First-principles data

Ni$_5$PdCo$_2$ (space group #160) by r2SCAN → volume per atom 11 Å³/atom
DyCo2Si2 (space group I4/mmm) by HSE06 → electronic DOS in a window of about ±0.4 eV centered on the Fermi energy 0.249 states/eV per atom, spin polarisation near the Fermi level -1.03 %, largest on-site spin moment 5.046 μB